First-principles data

Crystal	Symmetry	Case	Method	Remark	Result
dopant–vacancy pair (Fe on Ti, vacancy on O) at the 180° domain wall parallel to (100) in tetragonal PbTiO3	-	a and b held at SrTiO3 values, defect charge +1, coordinates (0.5, 0.5, 0.5) and (0.5, 0.5, 0) referred to the paraelectric parent cell, one complex in 65 Å² of wall, propagation under a planar-wall constraint	HSE06 on r2SCAN+rVV10 geometries	not checked against measurements; the defect partly reverses its neighbours; uncorrected for its images' field, which can attract the wall; may not be converged with the cell's length	energy barrier for the domain wall to step through the defect in the easier direction 0.261 eV; barrier to the wall stepping through the defect in the less favorable direction 0.262 eV; overall activation energy for the domain wall to cross the defect, easier direction 0.631 eV; maximum cumulative energy rise as the domain wall passes the defect, harder direction 0.729 eV
single-layer SnS with the SnS structure	-	at -1% biaxial strain, in a form with the cell's two metals shifted opposite ways, on the polar form's lattice	r2SCAN+rVV10	not checked against measurements	energy relative to the polar phase 64.13 meV per 4-atom cell
a-InGaZnO (In:Ga:Zn = 10:1:1)	-	O atom (bonded to 3 In at 2.05 to 2.09 Å), defect-free, melt-quenched sample 2	r2SCAN with semicore states	such values missed their lab check; a learned potential made the glass	¹⁷O QCC (C_Q) 4.98 MHz
an extra F atom in amorphous Ti42Si8N50	-	in one cell, at the highest saddle of the easiest endless path, with nearby atoms Ti 1.97, Ti 2.01, N 2.15, N 2.25 Å away, without zero-point energy	r2SCAN	not checked against measurements; for H in metallic glasses such barriers are mostly above the measured ones; a learned potential made the glass	activation energy for permeation per atom relative to F2 gas -1.80 eV; Ea for diffusion 3.07 eV
otherwise bare Ge(001)-(2×1)	-	reaction GeH2* → Ge* + H2(g) (elimination from an adsorbed fragment; the group's H leaves with one of its own H atoms) bridging neighbouring atoms of two dimers in one row (Ge and Ge), lateral cell area of 2.56 nm²	rev-vdW-DF2//r2SCAN+rVV10	not checked against measurements; includes a rearrangement after desorption; other bonds change too; the surface rearranged as it relaxed	E_des of the gaseous product -0.65 eV
layered hexagonal AlN alloyed with La (16.7% of the cation sublattice), flat layers imposed	-	εxx = εyy = +2% referred to the wurtzite phase's (0001) plane, one SQS realization, Al40La8N48	PBEsol	not checked against measurements	a 3.316 Å; unit-cell dimension along the c axis 4.791 Å
Al(NMe2)3 adsorbed on bare Rh(111)	-	adsorbed without dissociation, 1.01/nm²	rev-vdW-DF2	-	shortest adsorbate–surface Al–Rh distance 2.52 Å
a-InGaZnO4 model prepared by cooling at 270 K/ps	-	Zn atom (bonded to 4 O; 3.59 Å from the defect) at an O vacancy (charge +2; the missing O was bonded to 3 In; nearest metals In at 2.3 Å, In at 2.5 Å, In at 2.7 Å, In at 3.2 Å and Ga at 3.5 Å)	r2SCAN	not checked against measurements; a learned potential made the glass; without the cell's charged background, about 0.2 eV higher per unit of positive charge; with the core hole its sign may differ	initial-state chemical shift of the Zn 1s binding energy from its mean in the defect-free film -0.56 eV; initial-state chemical shift of the Zn 1s XPS binding energy from the same atom's defect-free value 0.06 eV
Hf-substituted perovskite SrTiO3 (1 Hf on Ti sites per 4 formula units)	-	(110) film, 0% biaxial strain, space group P1, pseudocubic axes with a ≤ b, single domain, T = 0 K, constant strain	PBEsol	the same calculation in r2SCAN+rVV10 missed its lab check; for one orientation of the dopants; seems to include a switch that may be irreversible; the cell is polar, so this may be a frozen ferroelectric's response; r2SCAN+rVV10 missed a lab check of how strain shifts anatase's soft mode; omits the quantum motion that keeps real SrTiO3 non-polar	induced out-of-plane polarisation at a field of 1 MV/cm, in the softer sense 34.94 μC/cm2; energy density ∫E dP on charging to 1 MV/cm in the softer of the two out-of-plane directions 9.03 J/cm³
O in hcp Ru at the symmetric tilt grain boundary with boundary plane (10-11) and rotation axis [1-210]	-	energetically preferred interstitial position, 0.66 nm² of boundary area per solute atom	r2SCAN	this method missed its lab check	solute binding energy relative to an interstitial site in bulk Ru, negative if bound -0.85 eV
B3 AlAs	-	Si on the As site (SiAs), [defect] = 1×10²⁰ cm⁻³, q = -1, ignoring scattering from mobile carriers	HSE06 (partly with r2SCAN force constants) + T-matrix and Boltzmann transport	the same calculation in r2SCAN missed its lab check on dopants that give free carriers; the defect's scattering is probably a little low	average rate of phonon scattering by defects at 0.5 THz 0.0074 ns⁻¹; average rate of phonon scattering by defects at 1 THz 0.12 ns⁻¹; average rate of phonon scattering by defects at 1.5 THz 0.64 ns⁻¹; average rate of phonon scattering by defects at 2 THz 2.2 ns⁻¹; average rate of phonon scattering by defects at 3 THz 17 ns⁻¹; average rate of phonon scattering by defects at 4 THz 29 ns⁻¹
the reaction SiH2Cl2* → SiHCl2* + H* on Si-terminated IrSi(011) (axes b < a < c)	-	-	optB88-vdW//rev-vdW-DF2	the same calculation in rev-vdW-DF2 missed its lab check	activation barrier relative to the adsorbed reactant 0.09 eV; ETS relative to the gas-phase reactant -0.39 eV
SiC	#216	C-site Al at the (111) ESF, in the q = -1 charge state	HSE06 on r2SCAN geometries	not checked against measurements	dopant segregation energy at the site closest to the fault plane, taken from the side of the polar fault with the lower dopant energy, negative values meaning segregation is favored 0.175 eV; minimum segregation energy over sites near the planar fault, for the side of the polar fault on which the defect has the lower energy, negative if bound to the fault -0.002 eV
hydroxylated α-cristobalite SiO2(101) (single silanols, 4.9 OH/nm²)	-	C atom (in C8H21HfN2; bonded to 2 H, N and C; C-N 1.46 Å, C-C 1.53 Å; one of 3 alike) of the adsorbed product of the step O-Hf(NEt2)3* → O-HfH(NEt2)2* + EtN=CHMe (earlier: Hf(NEt2)4 binds at O-H and loses NEt2 as HNEt2), coverage 0.61 × 10¹⁴ cm⁻²	HSE06 ΔSCF on r2SCAN+rVV10 geometries	not checked against measurements; the product may have lower forms	core-level C 1s binding-energy shift (relative to C bonded to 2 H, N and C in gaseous Hf(NEt2)4) -0.06 eV
gaseous CuCp(SMe2)⁺	-	doublet, cation of: (cyclopentadienyl)(dimethyl sulfide)copper	ωB97X-D3(BJ)	-	zero-point energy EZP 4.361 eV
gas-phase dissociative electron attachment e⁻ + Ti(NEtMe) → Ti⁻ + NEtMe	-	-	ωB97M-V//ωB97X-D3(BJ)	not checked against measurements; a ground state's spin is unsure	0 K thermochemical limit for the reaction 2.60 eV
a-MoO3 with 4.1 OH/nm² (Mo native oxide model)	-	reaction O-H* + Hf(NMe2)4 → O-Hf(NMe2)3* + HNMe2 (Hf(NMe2)4 = tetrakis(dimethylamido)hafnium) at a full inhibitor layer of (dimethylamino)trimethylsilane (bound by SiMe3(NMe2) + H* → SiC3H9* + C2H7N; 2.7 per nm²), less one molecule per cell,, slab cell with a surface area of 1.46 nm²	rev-vdW-DF2//r2SCAN+rVV10	not checked against measurements; from a constrained structure, not a true saddle; its electronic state is in doubt; one patch of a glass that a learned potential made; the true top may be higher	transition-state energy relative to the separated reactants -0.43 eV; barrier height measured from the adsorbed state 0.73 eV
AlSb	F-43m	Ge on Al's site, charge +1, no free-carrier scattering, 1e20 defects/cm³	r2SCAN + T-matrix and Boltzmann transport	this method missed its lab check on dopants that give free carriers; the defect's scattering is probably a little low	phononic thermal conductivity kph at 200 K 60.8 W/m-K; phononic thermal conductivity kph at 400 K 32.0 W/m-K; phononic thermal conductivity kph at 600 K 21.0 W/m-K
Si0.5Ge0.5(100)-(2×1) with the single dangling bond of every dimer atom passivated by H	-	band of the Ge-H stretch of GeH bonded to three Si (one mode per cell) at the reacting site before the step Si-H* + MoO2Cl2 → Si-MoO2Cl* + HCl, A_cell = 1.2 nm²	r2SCAN+rVV10	not checked against measurements; this method's intensities are noisy on Si and Ge, and weak ones by twofold or more; one random arrangement of the alloy	IR intensity per cell with the field normal to the surface 36 km/mol
bare Cu(111)	-	Cl atom (bonded to Si, and to Cu of the surface) of intact adsorbed SiMe3Cl, coverage 1.14 per nm²	PBEsol ΔSCF on r2SCAN+rVV10 geometries	its lab check passed, but had no case like this; the hole is probably overscreened in this small cell	binding energy Eb of the chlorine 2p3/2 level with respect to the Fermi energy after calibration to one experimental line 199.58 eV
substitutional Sb at a Si dangling-bond site back-bonded to three N atoms near the SiO2/Si3N4 interface	-	2.0 Å into the a-Si3N4 from interface 1	r2SCAN	one site in one model; shallow levels aren't counted; the defect moves or rebonds away from this site	q(EF = E_VBM), a-Si3N4 0.00 e; equilibrium defect charge in the n-type limit, EF = EC of amorphous Si3N4 -2 e
gaseous SnH2	-	name: tin dihydride	ωB97X-D3(BJ)	-	zero-point energy EZP 0.271 eV
Si28B6P4O75 glass (a borophosphosilicate with Si, B and P in the atomic proportions 14:3:2)	-	reaction B-O + NH3 → B-NH2 + H-O of one molecule with one B-O bond, average of 3 typical bonds	r2SCAN+rVV10	barely checked against measurements; the glass is a bond-switching model; probably about 0.2 eV too low, to judge by coupled cluster on molecules; at some sites it includes the molecule's move from another atom, where it may react more easily	E_act with respect to the molecule's most favorable state next to the bond 1.72 eV
NbF2Cl2 → NbF2Cl + Cl (gas phase)	-	-	ωB97M-V//ωB97X-D3(BJ)	not checked against measurements	bond strength (BDE, 0 K) 4.05 eV